Simulation summary

With r2SCAN+rVV10//rev-vdW-DF2, we obtain for the reaction CH3C(CH2)CH3* → CH3C(CH2)CH2* + H* on Al-terminated RuAl(100) precovered with 1.9 tmm per nm² (1.07 nm² cell, tmm: trimethylenemethane) (remark: not checked against measurements) a reaction energy (each species adsorbed separately) of -0.34 eV.